{"compound": "Ca2AuGa", "space_group": "P4/mmm", "system": "(110) surface, 5.0 Å film", "method": "LDA", "remark": "doubtful", "density of states within about 0.2 eV of the Fermi level [states/eV per atom]": 0.443}
{"compound": "RuZn3", "space_group": "I4/mmm", "system": "(100) surface, 9.3 Å film", "method": "HSE06", "density of states within about 0.2 eV of the Fermi level [states/eV per atom]": 0.471}
{"compound": "BaSrPd2P2", "space_group": "P-3m1", "method": "HSE06", "density of states within about 0.2 eV of the Fermi level [states/eV per atom]": 0.279}
{"compound": "tetragonal Ti3AuAl2", "space_group": "P4/mmm", "method": "PBEsol", "density of states within about 0.2 eV of the Fermi level [states/eV per atom]": 0.928, "shear modulus (Hill average) [GPa]": 64.55, "Young's modulus (Hill average) [GPa]": 166.5, "elastic constant C11 [GPa]": 183.3, "elastic constant C12 [GPa]": 98.75, "elastic constant C13 [GPa]": 108.9}
{"compound": "tetragonal Ta3W4Mo", "space_group": "P4/mmm", "system": "(110) surface, 4.5 Å film", "method": "r2SCAN", "density of states within about 0.2 eV of the Fermi level [states/eV per atom]": 1.343}
{"compound": "tetragonal Ru2NiGeSi2", "space_group": "P4/mmm", "system": "(110) surface, 6.3 Å film", "method": "BEEF-vdW", "density of states within about 0.2 eV of the Fermi level [states/eV per atom]": 0.494}
{"compound": "IrRh", "space_group": "Pmmn", "system": "(110) surface, 6.6 Å film", "method": "LDA", "density of states within about 0.2 eV of the Fermi level [states/eV per atom]": 1.421}
{"compound": "tetragonal RhCu2Al3", "space_group": "P4/mmm", "system": "(101) surface, 11.4 Å film", "method": "TM", "density of states within about 0.2 eV of the Fermi level [states/eV per atom]": 0.318}
{"compound": "orthorhombic TaNb2Ge6", "space_group": "C222", "system": "(001) surface, 13.5 Å film", "method": "BEEF-vdW", "density of states within about 0.2 eV of the Fermi level [states/eV per atom]": 0.660}
{"compound": "tetragonal W5Ir4Ni", "space_group": "P4/mmm", "system": "(101) surface, 10.8 Å film", "method": "r2SCAN+rVV10", "density of states within about 0.2 eV of the Fermi level [states/eV per atom]": 0.689}
{"compound": "Ir2Pt", "system": "(010)-oriented slab, about 12 Å thick", "method": "r2SCAN", "density of states within about 0.2 eV of the Fermi level [states/eV per atom]": 1.036}
{"compound": "BaPdAs", "system": "(11-20)-oriented slab, about 9 Å thick, with Ni for the outermost Pd", "method": "PBEsol", "density of states within about 0.2 eV of the Fermi level [states/eV per atom]": 0.951}
{"compound": "tetragonal NiAu2In", "space_group": "I4/mmm", "method": "BEEF-vdW", "density of states within about 0.2 eV of the Fermi level [states/eV per atom]": 0.475, "mean Fermi velocity [10⁵ m/s]": 8.070}
{"compound": "thulium (Tm)", "system": "(001)-oriented slab, about 8 Å thick, with Zr for the outermost Tm", "method": "r2SCAN", "remark": "doubtful", "density of states within about 0.2 eV of the Fermi level [states/eV per atom]": 2.808, "spin polarisation near the Fermi level [%]": -53.15}
{"compound": "TiCoNiZn", "space_group": "I-4m2", "system": "(100) surface, 7.7 Å film", "method": "PBEsol", "density of states within about 0.2 eV of the Fermi level [states/eV per atom]": 0.808}
{"compound": "orthorhombic ScNiAl2", "space_group": "Cmcm", "system": "(001) surface, 6.6 Å film", "method": "r2SCAN", "density of states within about 0.2 eV of the Fermi level [states/eV per atom]": 0.704}
{"compound": "orthorhombic Si3C", "space_group": "Cmcm", "method": "HSE06", "density of states within about 0.2 eV of the Fermi level [states/eV per atom]": 0.035}
{"compound": "tetragonal V5CoPt4", "space_group": "P4/mmm", "system": "(110) surface, 3.8 Å film", "method": "HSE06", "density of states within about 0.2 eV of the Fermi level [states/eV per atom]": 0.775}
{"compound": "cubic Hf6Zr2N", "space_group": "Fm-3m", "method": "PBEsol", "density of states within about 0.2 eV of the Fermi level [states/eV per atom]": 1.024, "shear modulus (Hill average) [GPa]": 52.90, "Young's modulus (Hill average) [GPa]": 138.9, "elastic constant C11 [GPa]": 164.9, "elastic constant C12 [GPa]": 103.5, "elastic constant C44 [GPa]": 76.16}
{"compound": "rhombohedral ordered Zr0.75Ti0.25Te2", "space_group": "R-3m", "system": "nanosheet, 3 layers", "method": "HSE06+D3(BJ)", "remark": "doubtful", "density of states within about 0.2 eV of the Fermi level [states/eV per atom]": 0.134}
{"compound": "PdAuAl4", "system": "(101)-oriented slab, about 14 Å thick ({111} on the underlying cubic axes), with Sn for the outermost Al", "method": "PBEsol", "density of states within about 0.2 eV of the Fermi level [states/eV per atom]": 0.452}
{"compound": "LaNiCuSi2", "space_group": "P4/nmm", "system": "(100) surface, 6.1 Å film", "method": "HSE06", "density of states within about 0.2 eV of the Fermi level [states/eV per atom]": 0.461}
{"compound": "cubic Ni4CuSe8", "space_group": "F-43m", "system": "(001) surface, 4.9 Å film", "method": "r2SCAN+rVV10", "density of states within about 0.2 eV of the Fermi level [states/eV per atom]": 0.635}
{"compound": "tetragonal Ti4TaAl5", "space_group": "P4/mmm", "system": "(101) surface, 8.3 Å film", "method": "AM05", "density of states within about 0.2 eV of the Fermi level [states/eV per atom]": 1.031}